compound; system; functional; remark; result
interstitial oxygen near the interface between amorphous Al2O3 and the underlying amorphous InGaZnO4; 0.8 Å into the amorphous InGaZnO4 from interface 1, bonded to 1 O at charge +2, bonded to 1 Al + 1 Ga + 1 Zn at charge -2; HSE06; "one site in one model; a metastable level; the glass itself may hold the carrier; includes a wider rearrangement of the stack; the defect moves or rebonds away from this site; not converged with the cell's size; this method missed its lab check; includes rebonding"; "optical (vertical) transition level ε_opt(-1→-2) with respect to the valence band maximum of amorphous InGaZnO4 2.08 eV; reorganisation energy released in charge state -2 after vertical charge transition from -1 1.37 eV; ΔQ between the relaxed geometries of charge states -1 and -2 5.2 amu^½ Å"
near-interfacial V_O in model 2 of an amorphous SiO2/InGaZnO4 bilayer, both layers amorphous; z = 5.2 Å into a-InGaZnO4 (z = 0 at interface 1), bonding neighbors: 1 Ga, 1 In, 2 Zn; HSE06; "one site in one model; one charge is only metastable; the glass itself may hold the carrier; a nearby site is lower; a lower state of another sort isn't counted; not converged with the cell's size; a lower structure may be missing; this method missed its lab check; includes rebonding"; "optical (vertical) transition level ε_opt(+1→+2) with respect to the valence band maximum of amorphous InGaZnO4 0.66 eV; reorganisation energy released in charge state +2 after vertical charge transition from +1 2.43 eV; ΔQ between the relaxed geometries of charge states +2 and +1 18.7 amu^½ Å"
V_O defect in the interface region of a-HfO2 on a-InGaZnO4; interface 1, depth 4.0 Å into a-InGaZnO4, 3 gallium neighbors; HSE06; "one site in one model; one charge is only metastable; the glass itself may hold the carrier; includes a wider rearrangement of the stack; not converged with the cell's size; a lower structure may be missing; this method missed its lab check; includes rebonding"; "optical (vertical) transition level ε_opt(+1→+2) with respect to the valence band maximum of amorphous InGaZnO4 1.25 eV; reorganisation energy released in charge state +2 after vertical charge transition from +1 2.30 eV; ΔQ between the relaxed geometries of charge states +2 and +1 25.3 amu^½ Å"